According to DFT (PBEsol), Sr₂Li₂CoO₂S₂ (I4/mmm) (uniaxially strained by +1.5% along [001], zero transverse strain) has a net moment of 0.21 μB/atom.